Calculated properties

Task: estimate the r2SCAN result for Zr₂TiNi₂Pd₂As₄ (Pm).
Answer: bulk resistivity times mean free path along the axis where the product is largest 230 ×10⁻¹⁶ Ω m²

Q: What does r2SCAN give for Zn₄AsNCl₂ (I-4)?
A: The in-plane (ab) hole effective mass is 1.0 m₀ and the hole effective mass along [001] is 1.1 m₀.